Calculated properties

* 4H-SiC (P63mc), Cr on Si's site, 4H polytype, charge 0, spin 1, on the quasi-cubic site of Si, about C3v symmetry, nucleus: C with 4 Si at 1.88 to 1.89 Å, 3.64 Å from the atom with the most spin, mean of 6 alike: DD-PBE0 on HSE06 geometries isotropic HFCC for ¹³C 0.28 MHz, dipolar ¹³C hyperfine coupling constant T (A∥ = a_iso + 2T) 0.46 MHz, net unpaired spin inside the atomic Voronoi polyhedron 0.000 electrons
* diamond (carbon), vacancy–H defect pair (v_C–H_i), charge -1, spin 1, about C3v symmetry, nucleus: C with 4 C at 1.54 to 1.55 Å, 2.44 Å from the atom with the most spin, mean of 6 alike: DD-PBE0 on HSE06 geometries isotropic HFCC for ¹³C 14.1 MHz, dipolar ¹³C hyperfine coupling constant T (A∥ = a_iso + 2T) 2.00 MHz, net unpaired spin inside the atomic Voronoi polyhedron 0.030 electrons